First-principles data

the reaction H₂O + In(OH)₂(OInF₂(H₂O))(H₂O) → InF₂(OH)(H₂O) + In(OH)₃(H₂O) in water (undissociated molecules at 1 mol/L in pure water, no explicit solvent) was studied in ωB97M-V/C-PCM//B3LYP-D4 (remark: checked against only a few measurements), where its free energy of reaction ΔG_r (T = 25 °C) equals 45.8 kJ mol⁻¹.

O at the Cu(111)/Ru(0001) coincidence interface (one solute atom per 0.72 nm², matched at 13:12 surface cells, rotated by 16.1°, Ru strained by -2.7% and -2.7%) was studied in r²SCAN (remark: this method missed its lab check; an idealized interface, with no sites tried inside the Ru; the conductor would break within itself first), where its free-surface minus interface segregation energy per solute atom (Rice-Wang, negative = embrittling), with the solute on the Ru fracture surface equals -2.18 eV and its ΔW_sep (solute on the Ru fracture surface) equals -0.49 J/m².

Within a collision-limit estimate on CCSD(T)//PBE0-D3(BJ), the gas-phase reaction WF5(NHMe) → WF5 + NHMe (remark: not checked against measurements) is found to have an upper-bound log10 k(p→∞) at 200 °C, with k in s⁻¹ of -15.9, an upper-bound log10 k(p→∞) at 300 °C, with k in s⁻¹ of -9.7 and an upper-bound log10 k(p→∞) at 400 °C, with k in s⁻¹ of -5.3.

Within ωB97M-V/C-PCM//B3LYP-D4, Si-Si bond oxidation in an aqueous medium with HO₂⁻ as the oxidant (silicon represented by a SiH₂F-SiH₃ cluster) (3 further explicit waters, etchant at 1 mol/L, multistep oxidation) (remark: this method missed its lab check; no saddle was found, so a constrained structure stands in for it; in ωB97M-V/SMD it lies below a neighboring minimum, so is no barrier from that side) is found to have a ΔG‡(TS1) vs. separated reactants (Si–O formation, 25 °C) of 13.1 kJ mol⁻¹.